First-principles data

Al2O3(0001) (α phase, hydroxylated, terminal OH: 5.1 nm⁻², bridging OH: 5.1 nm⁻²), surface O atom (bonded to 3 Al; 2.5 Å below the adsorbate-free surface's top heavy atom) beside intact adsorbed HfCl4, coverage 0.73 per nm²
functional: r²SCAN ΔSCF on r²SCAN+rVV10 geometries
remark: its lab check passed, but had no case like this; a bond of the surface opens
core-level O 1s binding energy (from the vacuum level of the adsorbate-free surface, calibrated to one measured line): 535.87 eV
core-level O 1s binding-energy shift (relative to the substrate's own line): -0.65 eV
initial-state part of the O 1s shift (relative to the substrate's own line): -1.02 eV
final-state (screening) part of the O 1s shift (relative to the substrate's own line): 0.37 eV

amorphous Ga-Zn-O with Ga:Zn = 1:5, O atom (neighbours Zn at 2.01 Å (which has 4 O), Zn at 2.01 Å (4 O), Zn at 2.02 Å (4 O), Zn at 2.06 Å (4 O)), defect-free, quenched sample 4, 1 eV broadening, energy scale calibrated to ZnO's measured peak
functional: LAK with a full core hole on r²SCAN geometries
remark: not checked against measurements; a learned potential made the glass
peak cross-section of the O K-edge absorption (1st of 2 peaks): 1.16 Mb
peak cross-section of the O K-edge absorption (2nd of 2 peaks): 0.43 Mb